Calculated properties

compound & space group & system & method & remark & vacuum work function [eV] \\
\hline
V5MnFe4 (110) & P4/mmm, No. 123 & 6.0-Å-thick slab & r2SCAN meta-GGA & doubtful & 4.6 \\